Calculated properties

- ScTiGe4, (010) film, about 9 Å thick (on the ordered crystal's own axes), with Y for the outermost Sc: DFT (PBEsol) mean distance to the nearest neighbour 2.629 Å, height between the outermost atoms 7.881 Å, distance from a replaced site to the nearest atom of the rest of the film 2.826 Å
- Ge5Se5S (Cm): DFT (PBEsol) formation energy -0.24 eV per atom
- Cr2PdTe4 (I41/amd): r2SCAN meta-GGA density of states within about 0.4 eV of the Fermi level 0.539 states/eV per atom, spin polarisation near the Fermi level -4.14 %, largest spin moment on one atom 3.232 μB
- Nb2CSi (P63/mmc): DFT (PBEsol) formation energy -0.65 eV per atom